At the LDA level, CoNi2Al [R-3m, rhombohedral] shows a net spin moment of 0.50 μB per atom.
According to RPBE, WS3 [P4/mbm, tetragonal] (remark: doubtful: it includes the strain energy of another functional's geometry) has an energy difference ΔE with respect to the P6/mmm phase of -228.8 meV per atom.
According to revPBE, an atomically thin sheet of WS2 (remark: without LO-TO splitting) has a highest-frequency Γ mode without LO–TO splitting of 423 1/cm.
At the PBE level, GaAl2N2P [P2_1, monoclinic] ([100] axis strained uniaxially by +1%) shows an average volume per atom of 13.7 Å^3/atom.
At the r2SCAN level, W2MoCrN4 [P-3m1, trigonal] ([0001] axis strained uniaxially by -3%) (remark: doubtful) shows an E(ε) − E(0) of 19.28 meV per atom and a uniaxial normal stress (compression negative) of -21.70 GPa.
According to PBEsol, NbW2Ga6 [C222] has a formation enthalpy of 0.00 eV per atom.
According to LDA, an atomically thin sheet of CrCoSeTe has a calculated band-gap energy of 0.00 eV.
According to r2SCAN, ZrTa2TiSi4 [Pmmm, orthorhombic] (remark: doubtful: it includes the strain energy of another functional's geometry) has a formation enthalpy of -0.35 eV per atom.
According to rev-vdW-DF2, a sheet of SnGeSeTe has a unit-cell edge length a of 4.197 angstrom, a b-axis lattice constant of 4.594 angstrom, an average distance from each atom to its closest neighbor of 2.729 angstrom, a z_max − z_min of the atomic positions of 8.738 angstrom, a shortest Ge–neighbor distance in the first coordination shell of 2.548 angstrom and a largest Ge–ligand distance in the first coordination shell of 2.823 angstrom.
At the PBE level, Pt2Pd4GeSi2 [Amm2] (+1.6% uniaxial strain along [001]) shows a largest Pt–ligand distance in the first coordination shell of 3.187 angstrom and a mean strain normal to the load axis of -0.594 %.
At the PBE level, Nd2Ni5Pb [Cmcm, orthorhombic] shows an average volume per atom of 18.1 Å^3/atom.
At the r2SCAN level, Hf4PtZn [C2/m, monoclinic] shows a formation enthalpy of -0.52 eV per atom.